layer of H adatoms on the Si-terminated (111) surface of NiSi₂, lateral cell area: 1.15 nm² by rev-vdW-DF2 (remark: not checked against measurements) => ΔEf per adsorbate at 0.9 nm^-2 vs. H₂(g), mean -0.28 eV, ΔEf per adsorbate at 2.6 nm^-2 vs. H₂(g), mean -0.27 eV, ΔEf per adsorbate at 5.2 nm^-2 vs. H₂(g), mean -0.26 eV, ΔEf per adsorbate at 7.8 nm^-2 vs. H₂(g), mean -0.25 eV, ΔEf per adsorbate at 10.4 nm^-2 vs. H₂(g), mean -0.16 eV, ΔEf per adsorbate at 13.0 nm^-2 vs. H₂(g), mean -0.10 eV
B adatom layer on the (211) face of rhodium, lateral cell area: 1.07 nm² by rev-vdW-DF2 (remark: the surface itself rearranges) => adlayer formation energy per adsorbate at 3.7/nm², with gaseous BH₃ and H₂ as reference states -2.02 eV, adlayer formation energy per adsorbate at 9.4/nm², with gaseous BH₃ and H₂ as reference states -1.93 eV, adlayer formation energy per adsorbate at 10.3/nm², with gaseous BH₃ and H₂ as reference states -1.92 eV, adlayer formation energy per adsorbate at 16.9/nm², with gaseous BH₃ and H₂ as reference states -1.64 eV, adlayer formation energy per adsorbate at 20.6/nm², with gaseous BH₃ and H₂ as reference states -1.55 eV, adlayer formation energy per adsorbate at 22.5/nm², with gaseous BH₃ and H₂ as reference states -1.53 eV
O adatom layer on the (211) face of iridium, lateral cell area: 1.09 nm² by RPBE//rev-vdW-DF2 (remark: the surface itself rearranges) => ΔEf per adsorbate at 18.3 nm^-2 vs. O₂(g), mean -0.78 eV
atomic N adlayer on the Si-terminated ZrSi₂(021) surface (c < a < b), lateral cell area: 0.92 nm² by optB88-vdW//rev-vdW-DF2 (remark: not checked against measurements) => ΔEf per adsorbate at 1.1 nm^-2 vs. N₂(g), mean -1.26 eV, ΔEf per adsorbate at 4.4 nm^-2 vs. N₂(g), mean -1.15 eV
atomic N overlayer on Si-terminated IrSi(011), with axes b < a < c, lateral cell area: 1.57 nm² by rev-vdW-DF2 (remark: not checked against measurements; the surface itself rearranges) => ΔEf per adsorbate at 7.6 nm^-2 vs. N₂(g), mean 0.61 eV
Cp/Mo(111), lateral cell area: 1.55 nm² by optB88-vdW//rev-vdW-DF2 (remark: not checked against measurements) => adlayer formation energy per adsorbate at 0.6/nm², with gaseous CH₄ and H₂ as reference states 3.60 eV, adlayer formation energy per adsorbate at 1.3/nm², with gaseous CH₄ and H₂ as reference states 3.81 eV, adlayer formation energy per adsorbate at 1.9/nm², with gaseous CH₄ and H₂ as reference states 3.90 eV, adlayer formation energy per adsorbate at 2.6/nm², with gaseous CH₄ and H₂ as reference states 4.08 eV, adlayer formation energy per adsorbate at 3.9/nm², with gaseous CH₄ and H₂ as reference states 4.40 eV, adlayer formation energy per adsorbate at 4.5/nm², with gaseous CH₄ and H₂ as reference states 4.74 eV
adlayer of acac on Si-terminated PtSi(011) (axes b < a < c), 1.58 nm² cell, acac: acetylacetonate by optB88-vdW//rev-vdW-DF2 (remark: not checked against measurements; the surface itself rearranges; a forced packing, past saturation) => coverage-dependent average formation energy per adsorbate, θ = 5.1 nm⁻², relative to CH₄, H₂O and H₂ in the gas phase 4.18 eV
an adlayer of CHC on Mo/Si-terminated tetragonal MoSi2(110), 1.25 nm² cell by r2SCAN+rVV10//rev-vdW-DF2 (remark: not checked against measurements) => adlayer formation energy per adsorbate at 0.8/nm², with gaseous CH₄ and H₂ as reference states 2.93 eV, adlayer formation energy per adsorbate at 3.2/nm², with gaseous CH₄ and H₂ as reference states 3.22 eV
atomic N adlayer on Si-terminated C54-TiSi₂(111), lateral cell area: 1.36 nm² by r2SCAN+rVV10//rev-vdW-DF2 (remark: not checked against measurements; the surface itself rearranges) => ΔEf per adsorbate at 17.6 nm^-2 vs. N₂(g), mean -1.37 eV, ΔEf per adsorbate at 20.6 nm^-2 vs. N₂(g), mean -1.39 eV
an adlayer of CH3O on Mo/N-terminated β-Mo2N(001), 1.08 nm² cell by r2SCAN+rVV10//rev-vdW-DF2 (remark: not checked against measurements) => coverage-dependent average formation energy per adsorbate, θ = 0.9 nm⁻², relative to CH₄, H₂O and H₂ in the gas phase -0.09 eV, coverage-dependent average formation energy per adsorbate, θ = 2.8 nm⁻², relative to CH₄, H₂O and H₂ in the gas phase -0.05 eV, coverage-dependent average formation energy per adsorbate, θ = 4.6 nm⁻², relative to CH₄, H₂O and H₂ in the gas phase -0.06 eV, coverage-dependent average formation energy per adsorbate, θ = 5.6 nm⁻², relative to CH₄, H₂O and H₂ in the gas phase -0.07 eV, coverage-dependent average formation energy per adsorbate, θ = 7.4 nm⁻², relative to CH₄, H₂O and H₂ in the gas phase -0.08 eV, coverage-dependent average formation energy per adsorbate, θ = 8.3 nm⁻², relative to CH₄, H₂O and H₂ in the gas phase -0.04 eV
overlayer of CH on Al-terminated Al₃Ta(110), lateral cell area: 1.4 nm² by RPBE//rev-vdW-DF2 (remark: not checked against measurements; the surface itself rearranges) => adlayer formation energy per adsorbate at 8.6/nm², with gaseous CH₄ and H₂ as reference states 2.10 eV, adlayer formation energy per adsorbate at 9.3/nm², with gaseous CH₄ and H₂ as reference states 2.11 eV, adlayer formation energy per adsorbate at 10.0/nm², with gaseous CH₄ and H₂ as reference states 2.15 eV
CH₃C* on Cu(111), lateral cell area: 0.9 nm² by r2SCAN+rVV10//rev-vdW-DF2 (remark: at best metastable in rev-vdW-DF2) => adlayer formation energy per adsorbate at 10.0/nm², with gaseous CH₄ and H₂ as reference states 3.37 eV, adlayer formation energy per adsorbate at 11.1/nm², with gaseous CH₄ and H₂ as reference states 3.65 eV
Ni adlayer on the mixed Al/Ni-terminated NiAl(110) surface, lateral cell area: 0.94 nm² by rev-vdW-DF2 (remark: not checked against measurements; the program warned about an electronic state) => E_form per adsorbate (mean, 22.4 nm⁻², μ_Ni = bulk Ni) 0.28 eV
Cp/Ru(101̄5), lateral cell area: 1.35 nm² by optB88-vdW//rev-vdW-DF2 (remark: not checked against measurements) => adlayer formation energy per adsorbate at 0.7/nm², with gaseous CH₄ and H₂ as reference states 3.41 eV, adlayer formation energy per adsorbate at 1.5/nm², with gaseous CH₄ and H₂ as reference states 3.51 eV, adlayer formation energy per adsorbate at 2.2/nm², with gaseous CH₄ and H₂ as reference states 3.55 eV, adlayer formation energy per adsorbate at 3.0/nm², with gaseous CH₄ and H₂ as reference states 3.63 eV, adlayer formation energy per adsorbate at 4.4/nm², with gaseous CH₄ and H₂ as reference states 4.60 eV
surface-bound NH on the mixed Hf/N-terminated (100) plane of HfN, lateral cell area: 1.03 nm² by optB88-vdW//rev-vdW-DF2 (remark: not checked against measurements; at best metastable in rev-vdW-DF2; the program warned about an electronic state; may be far too high, as forms that rebuild the surface were set aside) => adlayer formation energy per adsorbate at 5.8/nm², with gaseous NH₃ and H₂ as reference states -0.39 eV
adlayer of NbCp on Si-terminated NbSi2(10-12), lateral cell area: 1.53 nm² by RPBE//rev-vdW-DF2 (remark: not checked against measurements; the surface itself rearranges; may be far too high, as forms that rebuild the surface were set aside) => average formation energy per adsorbed species at 3.3 per square nanometre, referred to solid niobium and the gases CH₄ and H₂ 5.38 eV, average formation energy per adsorbed species at 3.9 per square nanometre, referred to solid niobium and the gases CH₄ and H₂ 5.75 eV
overlayer of atomic nitrogen on the Sc/Si-terminated (010) surface of ScSi (lattice parameters c < a < b), lateral cell area: 1.16 nm² by rev-vdW-DF2 (remark: not checked against measurements; the surface itself rearranges; lies above a mixture of thinner and denser layers in rev-vdW-DF2; the thin slab's top layer has slid) => ΔEf per adsorbate at 12.0 nm^-2 vs. N₂(g), mean -1.30 eV
surface-bound CH on the mixed Al/Sc-terminated (111) plane of Al₃Sc, lateral cell area: 1.16 nm² by optB88-vdW//rev-vdW-DF2 (remark: not checked against measurements; lies above a mixture of thinner and denser layers in rev-vdW-DF2) => adlayer formation energy per adsorbate at 5.2/nm², with gaseous CH₄ and H₂ as reference states 1.11 eV
an adlayer of atomic H on Si-terminated tetragonal WSi2(112), 1.24 nm² cell by rev-vdW-DF2 (remark: not checked against measurements; the surface itself rearranges; may be far too high, as forms that rebuild the surface were set aside) => ΔEf per adsorbate at 23.3 nm^-2 vs. H₂(g), mean -0.04 eV
Ni/Si-terminated NiSi(111) with an adlayer of H atoms, lateral cell area: 1.16 nm² by RPBE//rev-vdW-DF2 (remark: not checked against measurements) => ΔEf per adsorbate at 18.1 nm^-2 vs. H₂(g), mean 0.09 eV
Al(CH₃)* on Ni(111), lateral cell area: 0.85 nm² by rev-vdW-DF2 (remark: not checked against measurements; at best metastable in rev-vdW-DF2; lies above a mixture of thinner and denser layers in rev-vdW-DF2) => average formation energy per adsorbed species at 11.8 per square nanometre, referred to solid aluminum and the gases CH₄ and H₂ -0.06 eV
an adlayer of atomic C on Co/Si-terminated CoSi2(110), 1.21 nm² cell by RPBE//rev-vdW-DF2 (remark: not checked against measurements; the surface itself rearranges; lies above a mixture of thinner and denser layers in rev-vdW-DF2) => adlayer formation energy per adsorbate at 4.9/nm², with gaseous CH₄ and H₂ as reference states 2.76 eV
NH* on Pt(111), lateral cell area: 1.29 nm² by optB88-vdW//rev-vdW-DF2 (remark: the surface itself rearranges; may be far too high, as forms that rebuild the surface were set aside) => adlayer formation energy per adsorbate at 13.2/nm², with gaseous NH₃ and H₂ as reference states 1.61 eV
an adlayer of CH3C on Ru/Si-terminated CsCl-type RuSi(110), 0.97 nm² cell by r2SCAN+rVV10//rev-vdW-DF2 (remark: not checked against measurements; a forced packing, past saturation) => adlayer formation energy per adsorbate at 11.3/nm², with gaseous CH₄ and H₂ as reference states 2.90 eV, adlayer formation energy per adsorbate at 12.3/nm², with gaseous CH₄ and H₂ as reference states 3.19 eV
NH* on Co(0001), lateral cell area: 0.85 nm² by rev-vdW-DF2 (remark: not checked against measurements) => adlayer formation energy per adsorbate at 15.3/nm², with gaseous NH₃ and H₂ as reference states 0.26 eV, adlayer formation energy per adsorbate at 16.5/nm², with gaseous NH₃ and H₂ as reference states 0.41 eV, adlayer formation energy per adsorbate at 18.8/nm², with gaseous NH₃ and H₂ as reference states 0.66 eV
overlayer of CN on Al-terminated Al₃Ti(110), lateral cell area: 1.4 nm² by RPBE//rev-vdW-DF2 (remark: not checked against measurements; the surface itself rearranges; lies above a mixture of thinner and denser layers in rev-vdW-DF2) => coverage-dependent average formation energy per adsorbate, θ = 5.7 nm⁻², relative to CH₄, NH₃ and H₂ in the gas phase 2.69 eV
Si/Ti-terminated Ti₅Si₃(0001) with an adlayer of Cl atoms, lateral cell area: 1.44 nm² by optB88-vdW//rev-vdW-DF2 (remark: not checked against measurements; the program warned about an electronic state) => ΔEf per adsorbate at 0.7 nm^-2 vs. Cl₂(g), mean -3.68 eV
adlayer of CuCp on Al-terminated θ-CuAl2(001), lateral cell area: 1.83 nm² by optB88-vdW//rev-vdW-DF2 (remark: not checked against measurements) => average formation energy per adsorbed species at 0.5 per square nanometre, referred to solid copper and the gases CH₄ and H₂ 5.26 eV, average formation energy per adsorbed species at 1.6 per square nanometre, referred to solid copper and the gases CH₄ and H₂ 5.18 eV, average formation energy per adsorbed species at 2.7 per square nanometre, referred to solid copper and the gases CH₄ and H₂ 5.14 eV, average formation energy per adsorbed species at 3.3 per square nanometre, referred to solid copper and the gases CH₄ and H₂ 5.31 eV
an adlayer of CH2CHCH2 on Al/Co-terminated CoAl(110), 0.91 nm² cell by r2SCAN+rVV10//rev-vdW-DF2 (remark: not checked against measurements; lies above a mixture of thinner and denser layers in rev-vdW-DF2; the energy of spin polarization is rev-vdW-DF2's; the slab's lower magnetic state isn't used) => adlayer formation energy per adsorbate at 5.5/nm², with gaseous CH₄ and H₂ as reference states 2.86 eV
CHC* on W(110), lateral cell area: 1.14 nm² by RPBE//rev-vdW-DF2 => adlayer formation energy per adsorbate at 6.1/nm², with gaseous CH₄ and H₂ as reference states 1.75 eV, adlayer formation energy per adsorbate at 7.0/nm², with gaseous CH₄ and H₂ as reference states 1.86 eV
CH₃C adlayer on the N-terminated ε-TaN(101̄1) surface, lateral cell area: 1.12 nm² by RPBE//rev-vdW-DF2 (remark: not checked against measurements; the surface itself rearranges; at best metastable in rev-vdW-DF2; lies above a mixture of thinner and denser layers in rev-vdW-DF2) => adlayer formation energy per adsorbate at 8.9/nm², with gaseous CH₄ and H₂ as reference states 3.05 eV
an adlayer of C2H5 on Al-terminated RuAl(100), 1.07 nm² cell by optB88-vdW//rev-vdW-DF2 (remark: not checked against measurements) => adlayer formation energy per adsorbate at 0.9/nm², with gaseous CH₄ and H₂ as reference states 0.67 eV, adlayer formation energy per adsorbate at 2.8/nm², with gaseous CH₄ and H₂ as reference states 0.66 eV, adlayer formation energy per adsorbate at 3.7/nm², with gaseous CH₄ and H₂ as reference states 0.65 eV, adlayer formation energy per adsorbate at 4.7/nm², with gaseous CH₄ and H₂ as reference states 0.69 eV, adlayer formation energy per adsorbate at 5.6/nm², with gaseous CH₄ and H₂ as reference states 0.75 eV, adlayer formation energy per adsorbate at 6.5/nm², with gaseous CH₄ and H₂ as reference states 0.91 eV